{"compound": "BaSrMg2Si2", "space_group": "P4mm, no. 99", "system": "neutral Sr antisite on the Mg site, calculated in a cell of 24 atoms", "method": "HSE", "density of states within about 0.4 eV of the Fermi level [states/eV per atom]": 0.070}